At the r2SCAN+U shifted to the HSE06 gap level, CdNi(SO4)2 in P-3m1 shows a refractive index at 589 nm (E ⊥ c) of 1.70 and a refractive index n in the crystallographic c direction at λ = 589 nm of 1.73. At the r2SCAN shifted to the HSE06 gap level, HoPrRb2O4 in P2/m shows a refractive index along c* at a wavelength of 589 nm of 1.82, a nb(589 nm) of 1.90 and an index of refraction along a at a wavelength of 589 nm of 1.91. At the r2SCAN+rVV10 shifted to the HSE06 gap level, Rb3Mg2NpS6 in C2/m shows a refractive index along c* at a wavelength of 589 nm of 2.29, a refractive index n at 18° from [100] (λ = 589 nm) of 2.47 and a refractive index for 589 nm light polarised at an angle of 18° to the b-axis of 2.54. According to r2SCAN+rVV10 shifted to the HSE06 gap, C24H24CoN6O4 in P-1 has a refractive index at 589 nm at 43° to the c axis of 1.61, a refractive index for 589 nm light polarised at an angle of 16° to the b-axis of 1.81 and a refractive index n at 35° from [100] (λ = 589 nm) of 1.85.